DFT results

According to HSE06 on r2SCAN+rVV10 geometries, Gd-doped wurtzite GaN with Gd on 4.17% of cation sites (stress-free, one quasi-random Ga46Gd2N48 cell, lowest unconstrained path found for polarization reversal in 48 formula units) (remark: not checked against measurements) has a polarization switching barrier of 100.8 meV per formula unit.
At the ωB97M-V/SMD//B3LYP-D4 with no outer waters and a literature proton hydration energy level, the acid ionization C2H4N3⁺(aq) ⇌ H⁺(aq) + C2H3N3(aq) (ligand, in any protonation state: 1,2,4-triazole) (remark: this method missed its lab check; the method's mean absolute error on like measurements is 3.0 log units) shows a −log Ka at 25 °C of -1.4 and a ΔrG° at 25 °C of -8.0 kJ/mol.
According to r²SCAN, a Zn atom (neighbours O at 1.92, 1.97, 2.04 and 2.05 Å; nearest metal Zn at 2.87 Å; 4.65 Å from the defect) at an O vacancy (charge +1; the missing O was bonded to 2 Ga and 2 Zn; nearest metals Zn at 1.7 Å, Ga at 1.8 Å, Ga at 2.2 Å, Zn at 2.9 Å and Ga at 3.6 Å) in a-Ga-Zn-O (cation ratio Ga:Zn = 1:2) (remark: a learned potential made the glass; this form is never the stable one in HSE06) has a s-channel spin population in the atom's projector augmented-wave sphere of 0.004 electrons, an α minus β p-electron population in the atom's PAW sphere of 0.003 electrons and a l = 2 spin population in the atom's PAW augmentation sphere of 0.001 electrons.
At the RPBE//r2SCAN+rVV10 level, tris(dimethylamino)(methyl)silane adsorbed on pristine Cu(111) (0.88 nm² cell) (remark: not checked against measurements) shows a ΔE_ads for the molecularly adsorbed state (negative = stable) of 1.43 eV.
According to transition-state theory on rev-vdW-DF2//r2SCAN+rVV10, bis(ethylcyclopentadienyl)ruthenium adsorbed on a full inhibitor layer of acetylacetone (enol) (bound by Hacac + OH* → C5H7O2* + H2O; 2.8 per nm²), less one molecule per cell, on Cu2O(100) with 5.6 bridging OH per nm² (a model of copper's native oxide) (1.43 nm² cell) (remark: not checked against measurements; with estimated vibrations) has an Arrhenius activation energy of molecular desorption at 250 °C of 0.65 eV, a decadic logarithm of the molecular desorption rate constant in s⁻¹ at 150 °C of 10.4, a decadic logarithm of the molecular desorption rate constant in s⁻¹ at 250 °C of 11.9 and a decadic logarithm of the molecular desorption rate constant in s⁻¹ at 350 °C of 12.9.
At the r2SCAN+rVV10 level, an N atom (in C2H6N; bonded to 2 C, and to Si of the surface) of reacted Sn(NMe2)4 (split into C4H12N2Sn (with no bond to the surface), C2H6N (on Si) and C3H9N (with CH3 from the slab, with no bond to the surface)) on α-cristobalite SiO2 (101) with a trimethylsiloxy grafting density of 2.4 nm⁻² and a surface OH density of 2.4 nm⁻² (coverage 0.61 per nm²) (remark: one of several forms of this termination; other products may be lower) shows a minimum bond distance r_min(N–C) of 1.46 angstrom, a maximum bond distance r_max(N–C) of 1.47 angstrom, a distance from adsorbate N to the bonded surface Si atom of 1.73 angstrom and a height along the surface normal, measured from the adsorbate-free slab's topmost heavy atom of -0.6 angstrom.
At the HSE06 on r2SCAN geometries level, a Ga atom (neighbours O at 1.85, 1.91, 1.94 and 1.96 Å; H at 1.69 Å; nearest metal Ga at 2.85 Å; 1.69 Å from the defect) at interstitial H (charge -1; as H on metal; nearest metals Ga at 1.7 Å, In at 1.9 Å, In at 3.0 Å, Ga at 3.0 Å and In at 3.2 Å) in amorphous InGaZnO_x (In/Ga/Zn molar ratio 2/1/2) (remark: such values missed their lab check; a learned potential made the glass; usually not the lowest form at this charge) shows a ⁷¹Ga quadrupolar coupling constant C_Q of 10.3 MHz and an electric-field-gradient (EFG) asymmetry η of 0.10.
According to RPBE at r2SCAN's lattice, the complex formed by N at the C position and an O interstitial defect in 4H-SiC (4H polytype, charge -1, Cs symmetry, local vibrational mode: the highest of 2 found about its light atoms) (remark: further local modes may be missing) has an ω_harm of 1009 cm-1.